Calculated properties

indium gallium zinc oxide (ZnInGaO₄) [Cmcm, no. 63]; r2SCAN meta-GGA; volume per atom 11.9 Å^3/atom
K₂SrCr₂O₈ (0001) surface [R-3m, no. 166], terminated by K over 3 O; r2SCAN meta-GGA; mean in-plane tensile surface stress 0.3 N/m
wurtzite-stannite Ag₂HgSnS₄ (010) surface, terminated by Ag₂S₂ over S; r²SCAN+rVV10; surface energy γ 0.31 J/m^2
Bi₁₀Te₃ (10-11) surface [R-3m, no. 166], terminated by Te over Bi and Bi; r²SCAN+rVV10; Te surface-atom displacement along the outward normal, referenced to the slab center -0.24 Å
rock-salt SnS [Fm-3m], (210) surface, ending in half a plane of SnS over SnS; r2SCAN meta-GGA; surface energy γ 0.19 J/m^2
MgZn₂BeO₄ (102) surface [I-42m, no. 121], terminated by O over MgZn₂BeO₂, from the bulk band edges; HSE06 hybrid DFT; CBM depth below vacuum 2.95 eV
ScHf₃N₄ (110) surface [Pm-3m, no. 221], terminated by a half layer of Hf₂N₂ over ScHfN₂; r2SCAN meta-GGA; Hf surface-atom displacement along the outward normal, referenced to the slab center -0.23 Å; N surface-atom displacement along the outward normal, referenced to the slab center -0.09 Å
BaTiF6 [R-3m], O on F's site; HSE06 hybrid DFT; (3+/2+) defect level above the top of the valence band 0.51 eV; (3+/2+) defect level below the bottom of the conduction band 6.20 eV; (2+/1+) defect level above the top of the valence band 1.34 eV; (2+/1+) defect level below the bottom of the conduction band 5.37 eV; (1+/0) defect level above the top of the valence band 2.03 eV; (1+/0) defect level below the bottom of the conduction band 4.68 eV